Task: estimate the r2SCAN result for the (11-1) surface of Sr2Pd2In (space group C2/c) (ending in In over Sr).
Answer: surface energy 0.77 J/m2

Task: estimate the HSE06 result for Mo on Sc's site in CsScMo2O8 (space group P-3m1) (remark: further charges may be stable).
Answer: transition level above valence band (+3/+2) 1.17 eV, transition level below conduction band (+3/+2) 4.03 eV, transition level above valence band (+2/+1) 2.10 eV, transition level below conduction band (+2/+1) 3.11 eV, transition level above valence band (+1/0) 3.10 eV and transition level below conduction band (+1/0) 2.10 eV

Task: estimate the r2SCAN with HSE06 band edges result for a Si substitutional on As (SiAs) in TiAs2O7 (space group C2/c).
Answer: unpaired electrons (charge +2) 1, unpaired electrons (charge +1) 0.00 and unpaired electrons (charge -1) 0.00

Q: What does r2SCAN give for the (10-10) surface of CeZnIn (space group P63/mmc) (ending in half a plane of Ce over ZnIn)?
A: The outer atoms move out from slab middle (Ce) is -0.10 Å.

Task: estimate the r2SCAN+rVV10 with HSE06 band edges result for a Br substitutional on Se (BrSe) in high-temperature GeSe2 (Wyck. 4e, frac. coords [0.23, 0.12, 0.9]).
Answer: unpaired electrons (charge +1) 0.00, unpaired electrons (charge 0) 1 and unpaired electrons (charge -1) 0.00

Task: estimate the r2SCAN result for Sc-vacancy-assisted migration of Sc-site Sn in Sc2O3 (space group Ia-3) (bixbyite, doubly negative).
Answer: migration barrier (in all three dimensions) 2.79 eV and top of the highest hop in which the guest moves 2.79 eV

Task: estimate the r2SCAN with HSE06 band edges result for W on Nb's site in ferroelectric LiNbO3 (space group R3c).
Answer: transition level above valence band (+1/0) 4.24 eV and transition level below conduction band (+1/0) 0.79 eV

Q: What does r2SCAN give for the (010) surface of Nb3VO8 (space group Cm) (ending in Nb3VO8 over Nb3VO8)?
A: The outer atoms move out from slab middle (V) is -0.02 Å.

Q: What does r2SCAN with HSE06 band edges give for an Os vacancy defect (VOs) in OsSbSe (space group P2_1/c) (remark: further charges may be stable)?
A: The emission width at 300 K (electron capture at charge 0) is 0.19 eV.

Q: What does r2SCAN give for Ca3SiO(100) surface (space group Pm-3m) (outermost layer half a plane of Ca2O, subsurface CaSi, from the bulk band edges) (remark: The ionisation energy lies outside the usual range, so it may be wrong)?
A: The ionization energy is 1.56 eV.

Task: estimate the r2SCAN on a learned potential's paths result for Ba diffusion via vacancies in BaGe4O9 (space group P321) (ion charge: 2, path: the easiest).
Answer: migration barrier 1.12 eV

Q: What does r2SCAN give for LaCoSb2(100) surface (space group P4/nmm) (outermost layer LaCoSb2, subsurface LaCoSb2)?
A: The work function is 3.69 eV.

Q: What does r2SCAN give for Al at infinite dilution in L12 FeNi3 (remark: it replaces Fe; with a chemical potential of -0.51 eV for the replaced atom)?
A: The heat of solution from its element is -1.62 eV.

Q: What does r2SCAN give for the (0001) surface of D019 Mn3Ga (space group P63/mmc) (ending in Mn3Ga over Mn3Ga)?
A: The tensile surface stress averaged over directions is 1.2 N/m.

Q: What does r2SCAN with HSE06 band edges give for an O vacancy defect (VO) in antipolar orthorhombic HfO2 (8c site (0.0, 0.02, 0.74), most favorable growth conditions for this defect) (remark: further charges may be stable)?
A: The formation energy with Fermi level at valence band top (charge +2) is -6.74 eV, the formation energy with Fermi level at valence band top (charge +1) is -2.96 eV, the formation energy with Fermi level at valence band top (charge 0) is 0.94 eV, the formation energy with Fermi level at valence band top (charge -1) is 6.33 eV and the formation energy with Fermi level at valence band top (charge -2) is 11.99 eV.

Task: estimate the r2SCAN with HSE06 band edges result for Rh vacancy in ternary skutterudite Rh2Ge3Se3 (space group R-3) (site 18f at 0.0 0.5 0.25).
Answer: transition level above valence band (0/-1) 0.01 eV, transition level below conduction band (0/-1) 0.96 eV, transition level above valence band (-1/-2) 0.47 eV, transition level below conduction band (-1/-2) 0.50 eV, transition level above valence band (-2/-3) 0.58 eV and transition level below conduction band (-2/-3) 0.39 eV

Q: What does HSE06 give for Ta2Pt3S8(100) surface (space group Pbam) (outermost layer S, subsurface Pt, S, S, Ta and S, from the bulk band edges)?
A: The electron affinity is 4.60 eV.

Task: estimate the r2SCAN+rVV10 result for a chemically disordered alloy of PtTeS (space group P-3m1).
Answer: mixing energy 59.5 meV/atom, interaction parameter 0.357 eV per shared site, density 8.51 g/cm³ and volume above Vegard's law 6.3 %

Q: What does r2SCAN give for Nb3As(110) surface (space group P4_2/n) (outermost layer Nb, subsurface Nb and Nb)?
A: The work function is 3.42 eV.

Task: estimate the r2SCAN+rVV10 with HSE06 band edges result for a native Se interstitial (Se_i) in CdZnSe2 (space group Cm).
Answer: emission width at 300 K (electron capture at charge +1) 0.28 eV

Task: estimate the r2SCAN+rVV10 with HSE06 band edges result for a native S interstitial (S_i) in Ag3NbS4 (space group P-43m) (remark: further charges may be stable).
Answer: zero phonon line (hole capture at charge -1) 2.11 eV, relaxation energy (hole capture at charge -1) 0.12 eV, mean phonon energy (hole capture at charge -1) 35 meV, classical barrier to nonradiative capture (hole capture at charge -1) 8.13 eV, emission peak if radiative (hole capture at charge -1) 1.99 eV and emission width at 300 K (hole capture at charge -1) 0.20 eV

Task: estimate the r2SCAN result for TiW(100) surface (space group Amm2) (outermost layer Ti3W, subsurface TiW3 and, on the other side, outermost layer TiW3, subsurface Ti3W).
Answer: mean surface energy 2.64 J/m² and mean tensile surface stress averaged over directions 2.5 N/m

Q: What does r2SCAN+rVV10 give for Cu2WSe4 (space group P-42m)?
A: The exfoliation energy is 18.5 meV/Å², the exfoliation energy is 80 meV/atom and the exfoliation energy from a better stacking is 20.3 meV/Å².

Task: estimate the r2SCAN result for YVO2(SeO3)2(110) surface (space group Aem2) (outermost layer O, subsurface O and O, from the bulk band edges).
Answer: electron affinity 6.01 eV